Simulation summary

Task: estimate the r2SCAN-D4//PBE0-D3(BJ) result for the gas-phase reaction LaMe3 → LaMe2 + Me (remark: not checked against measurements).
Answer: bond dissociation enthalpy (BDE) at 298 K 239.7 kJ mol⁻¹

Task: estimate the RPBE result for diffusion of the Al self-interstitial along the coincidence interface of Al-terminated θ-CuAl2(001) with O-terminated α-quartz SiO2(0001) (3:5 supercell match, relative rotation 15°, with the strain (3.5% and -0.4%) applied to SiO2) (remark: the same calculation in r2SCAN missed its lab check; an idealized interface; may depend on the cell's width; the defect's lowest form includes an antisite, and might come apart).
Answer: lowest activation energy for migration along the boundary minus that in the bulk 0.30 eV and migration barrier in the easiest direction minus the bulk's, plus the segregation energy -0.78 eV

Task: estimate the HSE06-D3(BJ)//r2SCAN+rVV10 result for the reaction O-[C4H12NSi]* + Ru(acac)3 → O-Ru(acac)2* + [C4H12NSi]acac (Ru(acac)3 = tris(acetylacetonato)ruthenium) at a full inhibitor layer of bis(dimethylamino)dimethylsilane (bound by SiMe2(NMe2)2 + H* → SiC4H12N* + C2H7N; 2.1 per nm²), less one molecule per cell, on amorphous SiO2 with 4.1 OH per 100 Å² of surface (1.45 nm² of surface per supercell) (remark: not checked against measurements; one patch of a glass that a learned potential made; the reference layer relaxed to a lower form; the slab has a lower form).
Answer: apparent barrier (transition state vs. separated reactants) 2.41 eV, ETS − EIS, with the adsorbed state as initial state (IS) 3.74 eV, reaction energy with the products still adsorbed, referenced to the separated reactants 1.28 eV and reaction energy between isolated reactants and isolated products 1.64 eV

Task: estimate the r2SCAN+rVV10 result for the removal of one surface atom as Ru(g) on initially bare Ru(0001), after adsorbing 15.9 S per nm² (0.76 nm² cell) (remark: not checked against measurements; a rebuilt layer, which a real surface needn't reach; an upper bound).
Answer: minimum removal energy over the sites sampled, any ligands coming from the surface 7.16 eV

Q: What does harmonic transition-state theory on rev-vdW-DF2 give for the reaction Sc(Me-amd)3* + H* → Sc(Me-amd)2* + HMe-amd* on Al/Sc-terminated Al3Sc(111) (HMe-amd: N,N'-dimethylacetamidine, Me-amd: N,N'-dimethylacetamidinate) (remark: this method missed its lab check on barriers; the saddle is only one stage's, and another may be higher; DFT didn't follow the whole path)?
A: The log10(kf/s⁻¹) at 200 °C, per site at unit coverages is 0.1, the log10(kf/s⁻¹) at 300 °C, per site at unit coverages is 2.4, the log10(kf/s⁻¹) at 400 °C, per site at unit coverages is 4.1 and the log10 kb (s⁻¹ per site, unit coverages) at 300 °C is 5.2.

Task: estimate the rev-vdW-DF2 result for the sublimation 1/2 Ga2(C4H7O3)2(Me)4(s) → GaC6H13O3(g) (C4H7O3 has SMILES COC(=O)C(C)[O-]) (molecular solid, P21/c, 2 f.u. per primitive cell) (remark: this method missed its lab check on differences between like compounds; probably too high, as the crystal has no thermal expansion or disorder).
Answer: Δ_subS at 298 K and 1 bar 233 J/(mol K)

Task: estimate the DFT (r2SCAN) result for carbon replacing arsenic neighboring interstitial hydrogen (C(As)–H(i)) in zincblende BAs (lowest formation energy configuration for each q) (remark: not checked against measurements).
Answer: algebraically smallest eigenvalue of Pij, the elastic dipole tensor, in the -1 charge state with EF at the valence-band edge (positive if the crystal expands) -13.6 eV, intermediate principal value of the elastic dipole tensor (positive = expansive) for charge state -1, Fermi level at the VBM -13.6 eV and P1 in the -1 charge state for EF = Ev (elastic dipole principal values ordered P1 ≥ P2 ≥ P3, positive for dilatation of the crystal) 8.3 eV

Task: estimate the r2SCAN+rVV10 on r2SCAN geometries result for an Co atom dissolved interstitially in amorphous HfSiO4 (charge state 0, ground-state site in each structural model, averaged over models) (remark: not checked against measurements; a learned potential made the glass; the glass settled further in some cells).
Answer: solution energy relative to bulk Co 2.32 eV and dissolution energy with respect to a free Co atom -2.57 eV